| Crystal | Space group | Functional | r2SCAN band gap before spin-orbit correction [eV] | experimental value |
|---|---|---|---|---|
| NaNiPaSe3 | Cmcm | r²SCAN | 0.51 | - |
| tetragonal strontium zirconate | I4/mcm, No. 140 | r²SCAN | 4.23 | - |
| YTaS4 | C2/c, No. 15 | r²SCAN | 1.81 | - |
| CaPt3O6 | Cmmm, No. 65 | r²SCAN | 0.31 | - |
| HfOSe | P213, No. 198 | r²SCAN | 2.80 | - |
| C14H18N2S6 | P-1 | r²SCAN | 1.00 | - |
| LiMgF3 | R3c, No. 161 | r²SCAN | 8.75 | - |
| InBrCl2 | P-1, No. 2 | r²SCAN | 3.69 | - |
| As2TeSe2 | R3m, No. 160 | r²SCAN | 0.66 | As2TeSe2 (amorphous): optical gap = 1.0 eV (298 K, glass; edge at 15% transmission, 0.178 cm thick (absorption about 8 cm-1), optical transmission) |
| Rb6MgBr8 | Fm-3m | r²SCAN | 4.67 | - |
| ordered Hg0.5Cd0.5Br | R-3m, No. 166 | r²SCAN | 1.89 | - |
| SrSnGe2S6 | C2/c, No. 15 | r²SCAN | 1.52 | - |